{"compound": "ordered Ge0.1875Si0.8125", "space_group": "P1, no. 1", "system": "neutral Si vacancy (VSi) (site 3 of 7), supercell size: 32 atoms, chemical potential limit: Si-rich", "method": "PET-OMat-S (machine-learned potential)", "defect formation energy [eV]": 3.26}